Calculated properties

- FeCoSi (space group Pnma): r2SCAN (remark: doubtful: it relaxed to a cell whose proportions differ from the given one's by over 8%) atomic volume 11.4 Å^3/atom
- CoIrMo2Rh2Ta2 (space group Pmmm), (2,2) superlattice: HSE06 atomic volume 14.5 Å^3/atom
- ζ-Ta4C3 (space group R-3m): HSE06 atomic volume 12.2 Å^3/atom
- H8Lu2Sr (space group P4/mmm): SOGGA atomic volume 13.2 Å^3/atom